Computed values

Na$_2$Au$_2$ThTe$_4$ [C2/m]
functional: r2SCAN+rVV10
average Bader volume of Na: 10.4 Å3
average Bader volume of Au: 25.2 Å3
average Bader volume of Th: 22.7 Å3
average Bader volume of Te: 40.8 Å3